DFT results

| compound | space group | method | result |
|---|---|---|---|
| Sr2CaSe3 | P-3m1 | r²SCAN+rVV10 | m_e* (∥ ab) 0.40 mₑ; c-axis electron effective mass 0.39 mₑ |
| LiSbTe3O12 | P2 | DFT-r2SCAN | electron effective mass along the b axis 0.41 mₑ; electron effective mass in a direction tilted 3 degrees from the c axis 0.45 mₑ; m_n* at 3° to the bc-plane normal 0.56 mₑ |
| CsRb2CdH5 | I4/mcm | DFT-r2SCAN | m_e* (∥ ab) 0.66 mₑ; c-axis electron effective mass 0.59 mₑ |
| Ca2CuWO6 | P21/c | DFT-r2SCAN | electron effective mass along the b axis 0.94 mₑ; m_e*[100] 1.0 mₑ; m_e* (⊥ ab) 3.1 mₑ |
| LaZn3As3 | P63/mmc | DFT-r2SCAN | m_e* (∥ ab) 0.45 mₑ; c-axis electron effective mass 0.62 mₑ |
| CaCrO4 | Cmcm | DFT-r2SCAN | m_e*[100] 2.9 mₑ; c-axis electron effective mass 6.5 mₑ; electron effective mass along the b axis 8.5 mₑ |
| RaC2O4·H2O | C2/m | DFT-r2SCAN | electron effective mass at 3° from the a axis 2.5 mₑ; electron effective mass along the b axis 2.5 mₑ; m_e* at 3° from the ab-plane normal 3.6 mₑ |
| RbK3H4 | I4/mmm | DFT-r2SCAN | m_e* (∥ ab) 0.55 mₑ; c-axis electron effective mass 0.54 mₑ |